Computed values

formula; space group; case; method; remark; result
NiBi3; Pnma; r2SCAN-optimized geometry with lattice parameters b < a < c; r2SCAN; without dispersion, so weakly bound layers or chains may lie too far apart; "a-axis ρ₀λ figure of merit in the constant-mean-free-path approximation 41.7 ×10⁻¹⁶ Ω m²; resistivity–mean free path product for transport along b, constant-λ approximation 13.2 ×10⁻¹⁶ Ω m²; ρλ along the c axis at constant λ 33.9 ×10⁻¹⁶ Ω m²; ρλ product (constant mean free path, from the direction-averaged conductivity) 23.2 ×10⁻¹⁶ Ω m²"
BaZn2Sn2; P4/nmm; structure optimized with r2SCAN; HSE06; -; "a-axis ρ₀λ figure of merit in the constant-mean-free-path approximation 17.4 ×10⁻¹⁶ Ω m²; ρλ along the c axis at constant λ 135 ×10⁻¹⁶ Ω m²; ρλ product (constant mean free path, from the direction-averaged conductivity) 24.6 ×10⁻¹⁶ Ω m²"
LaPtSi2; Cmcm; r2SCAN structure, axes c < a < b; LAK; -; "a-axis ρ₀λ figure of merit in the constant-mean-free-path approximation 14.8 ×10⁻¹⁶ Ω m²; resistivity–mean free path product for transport along b, constant-λ approximation 28.9 ×10⁻¹⁶ Ω m²; ρλ along the c axis at constant λ 13.9 ×10⁻¹⁶ Ω m²; ρλ product (constant mean free path, from the direction-averaged conductivity) 17.2 ×10⁻¹⁶ Ω m²"
BaZn2; C2/c; r2SCAN structure, axes c < b < a; r2SCAN; in the main functional it relaxed into a higher symmetry; ρλ product (constant mean free path, from the direction-averaged conductivity) 21.3 ×10⁻¹⁶ Ω m²
Pt2Al; Pnma; r2SCAN structure, axes b < a < c; PBEsol; -; "a-axis ρ₀λ figure of merit in the constant-mean-free-path approximation 24.3 ×10⁻¹⁶ Ω m²; resistivity–mean free path product for transport along b, constant-λ approximation 14.9 ×10⁻¹⁶ Ω m²; ρλ along the c axis at constant λ 12.4 ×10⁻¹⁶ Ω m²; ρλ product (constant mean free path, from the direction-averaged conductivity) 15.8 ×10⁻¹⁶ Ω m²"
CsCl-type LiHg; Pm-3m; structure optimized with r2SCAN; PBEsol; -; product of bulk resistivity and electron mean free path, ρ₀λ, for constant mean free path 9.16 ×10⁻¹⁶ Ω m²
La2H5; I4_1/amd; structure optimized with r2SCAN; PBEsol; -; "a-axis ρ₀λ figure of merit in the constant-mean-free-path approximation 45.9 ×10⁻¹⁶ Ω m²; ρλ along the c axis at constant λ 27.1 ×10⁻¹⁶ Ω m²; ρλ product (constant mean free path, from the direction-averaged conductivity) 37.2 ×10⁻¹⁶ Ω m²"
TlBi2; P6/mmm; structure optimized with r2SCAN; r2SCAN; "without dispersion, so weakly bound layers or chains may lie too far apart; the lattice has imaginary phonons at 295 K in one or more functionals"; "a-axis ρ₀λ figure of merit in the constant-mean-free-path approximation 11.9 ×10⁻¹⁶ Ω m²; ρλ along the c axis at constant λ 8.53 ×10⁻¹⁶ Ω m²; ρλ product (constant mean free path, from the direction-averaged conductivity) 10.5 ×10⁻¹⁶ Ω m²"
L12 NbRu3; -; -; LAK; not checked against measurements; product of bulk resistivity and electron mean free path, ρ₀λ, for constant mean free path 4.92 ×10⁻¹⁶ Ω m²
BaAl2; Fd-3m; structure optimized with r2SCAN; PBEsol; -; product of bulk resistivity and electron mean free path, ρ₀λ, for constant mean free path 14.6 ×10⁻¹⁶ Ω m²
HfBeSi; P6_3/mmc; structure optimized with r2SCAN; PBEsol; -; "a-axis ρ₀λ figure of merit in the constant-mean-free-path approximation 41.0 ×10⁻¹⁶ Ω m²; ρλ along the c axis at constant λ 37.9 ×10⁻¹⁶ Ω m²; ρλ product (constant mean free path, from the direction-averaged conductivity) 39.9 ×10⁻¹⁶ Ω m²"
V2GaC; P6_3/mmc; structure optimized with r2SCAN; PBEsol; -; "a-axis ρ₀λ figure of merit in the constant-mean-free-path approximation 10.1 ×10⁻¹⁶ Ω m²; ρλ along the c axis at constant λ 18.0 ×10⁻¹⁶ Ω m²; ρλ product (constant mean free path, from the direction-averaged conductivity) 11.8 ×10⁻¹⁶ Ω m²"
YPdTl; P-62m; r2SCAN structure; r2SCAN; -; "a-axis ρ₀λ figure of merit in the constant-mean-free-path approximation 31.9 ×10⁻¹⁶ Ω m²; ρλ along the c axis at constant λ 9.89 ×10⁻¹⁶ Ω m²; ρλ product (constant mean free path, from the direction-averaged conductivity) 18.3 ×10⁻¹⁶ Ω m²"
Ni5Ga3; Cmmm; r²SCAN meta-GGA geometry, axes labelled b, a, c from longest to shortest; PBEsol; -; "a-axis ρ₀λ figure of merit in the constant-mean-free-path approximation 11.2 ×10⁻¹⁶ Ω m²; resistivity–mean free path product for transport along b, constant-λ approximation 15.9 ×10⁻¹⁶ Ω m²; ρλ along the c axis at constant λ 12.4 ×10⁻¹⁶ Ω m²; ρλ product (constant mean free path, from the direction-averaged conductivity) 12.9 ×10⁻¹⁶ Ω m²"
Li2AuIn; F-43m; -; RPBE; "not checked against measurements; the phonons aren't converged"; product of bulk resistivity and electron mean free path, ρ₀λ, for constant mean free path 10.4 ×10⁻¹⁶ Ω m²
C49 TiSi2; Cmcm; -; r2SCAN; not checked against measurements; "a-axis ρ₀λ figure of merit in the constant-mean-free-path approximation 18.8 ×10⁻¹⁶ Ω m²; resistivity–mean free path product for transport along b, constant-λ approximation 42.3 ×10⁻¹⁶ Ω m²; ρλ along the c axis at constant λ 18.1 ×10⁻¹⁶ Ω m²; (ρ₀λ)_avg, average over transport directions, constant mean free path 22.7 ×10⁻¹⁶ Ω m²"
Na2Au; I4/mcm; structure optimized with r2SCAN; PBEsol; -; "a-axis ρ₀λ figure of merit in the constant-mean-free-path approximation 24.2 ×10⁻¹⁶ Ω m²; ρλ along the c axis at constant λ 9.03 ×10⁻¹⁶ Ω m²; ρλ product (constant mean free path, from the direction-averaged conductivity) 15.5 ×10⁻¹⁶ Ω m²"
CaPtSi; Pnma; r2SCAN-optimized geometry with lattice parameters b < a < c; HSE06; -; "a-axis ρ₀λ figure of merit in the constant-mean-free-path approximation 21.7 ×10⁻¹⁶ Ω m²; resistivity–mean free path product for transport along b, constant-λ approximation 12.5 ×10⁻¹⁶ Ω m²; ρλ along the c axis at constant λ 16.4 ×10⁻¹⁶ Ω m²; ρλ product (constant mean free path, from the direction-averaged conductivity) 16.0 ×10⁻¹⁶ Ω m²"
B2 TiRe; -; structure optimized with r2SCAN; HSE06; -; product of bulk resistivity and electron mean free path, ρ₀λ, for constant mean free path 6.28 ×10⁻¹⁶ Ω m²
L12 LuGa3; -; -; PBEsol; not checked against measurements; product of bulk resistivity and electron mean free path, ρ₀λ, for constant mean free path 9.08 ×10⁻¹⁶ Ω m²
AuCd-type MoPt; -; r2SCAN-optimized geometry with lattice parameters b < a < c; PBEsol; -; "a-axis ρ₀λ figure of merit in the constant-mean-free-path approximation 8.10 ×10⁻¹⁶ Ω m²; resistivity–mean free path product for transport along b, constant-λ approximation 7.36 ×10⁻¹⁶ Ω m²; ρλ along the c axis at constant λ 16.4 ×10⁻¹⁶ Ω m²; ρλ product (constant mean free path, from the direction-averaged conductivity) 9.36 ×10⁻¹⁶ Ω m²"
CaAuIn2; Cmcm; structure optimized with r2SCAN, axes chosen so that b > c > a; PBEsol; -; "a-axis ρ₀λ figure of merit in the constant-mean-free-path approximation 17.3 ×10⁻¹⁶ Ω m²; resistivity–mean free path product for transport along b, constant-λ approximation 23.1 ×10⁻¹⁶ Ω m²; ρλ along the c axis at constant λ 19.2 ×10⁻¹⁶ Ω m²; ρλ product (constant mean free path, from the direction-averaged conductivity) 19.6 ×10⁻¹⁶ Ω m²"
TiReSi; P-62m; structure optimized with r2SCAN; r²SCAN with spin–orbit coupling; -; "a-axis ρ₀λ figure of merit in the constant-mean-free-path approximation 67.6 ×10⁻¹⁶ Ω m²; ρλ along the c axis at constant λ 19.2 ×10⁻¹⁶ Ω m²; ρλ product (constant mean free path, from the direction-averaged conductivity) 36.8 ×10⁻¹⁶ Ω m²"
blue gold (AuIn2); -; -; RPBE; not checked against measurements; product of bulk resistivity and electron mean free path, ρ₀λ, for constant mean free path 12.1 ×10⁻¹⁶ Ω m²
NbNiAs2; Pnma; r2SCAN structure, axes b < a < c; r²SCAN with spin–orbit coupling; -; "a-axis ρ₀λ figure of merit in the constant-mean-free-path approximation 24.0 ×10⁻¹⁶ Ω m²; resistivity–mean free path product for transport along b, constant-λ approximation 21.9 ×10⁻¹⁶ Ω m²; ρλ along the c axis at constant λ 32.9 ×10⁻¹⁶ Ω m²; ρλ product (constant mean free path, from the direction-averaged conductivity) 25.5 ×10⁻¹⁶ Ω m²"
Y3GaC; Pm-3m; structure optimized with r2SCAN; PBEsol; its Fermi surface is small, so slight doping could change this greatly; product of bulk resistivity and electron mean free path, ρ₀λ, for constant mean free path 251 ×10⁻¹⁶ Ω m²
LiRuGa2; Fm-3m; structure optimized with r2SCAN; r²SCAN with spin–orbit coupling; -; product of bulk resistivity and electron mean free path, ρ₀λ, for constant mean free path 8.84 ×10⁻¹⁶ Ω m²
filled beta-Mn-type Mo3Pd2N; -; structure optimized with r2SCAN; HSE06; -; product of bulk resistivity and electron mean free path, ρ₀λ, for constant mean free path 52.5 ×10⁻¹⁶ Ω m²
HfNi2Si2; I4/mmm; structure optimized with r2SCAN; LAK; -; "a-axis ρ₀λ figure of merit in the constant-mean-free-path approximation 12.1 ×10⁻¹⁶ Ω m²; ρλ along the c axis at constant λ 7.21 ×10⁻¹⁶ Ω m²; ρλ product (constant mean free path, from the direction-averaged conductivity) 9.86 ×10⁻¹⁶ Ω m²"
γ-Nb4N3; -; structure optimized with r2SCAN; HSE06; -; "a-axis ρ₀λ figure of merit in the constant-mean-free-path approximation 9.44 ×10⁻¹⁶ Ω m²; ρλ along the c axis at constant λ 15.1 ×10⁻¹⁶ Ω m²; ρλ product (constant mean free path, from the direction-averaged conductivity) 10.8 ×10⁻¹⁶ Ω m²"
Mg3TiNi2; Fd-3m; structure optimized with r2SCAN; HSE06; -; product of bulk resistivity and electron mean free path, ρ₀λ, for constant mean free path 23.0 ×10⁻¹⁶ Ω m²
Ti2GeC MAX phase; P6_3/mmc; structure optimized with r2SCAN; PBEsol; -; "a-axis ρ₀λ figure of merit in the constant-mean-free-path approximation 11.9 ×10⁻¹⁶ Ω m²; ρλ along the c axis at constant λ 14.8 ×10⁻¹⁶ Ω m²; ρλ product (constant mean free path, from the direction-averaged conductivity) 12.7 ×10⁻¹⁶ Ω m²"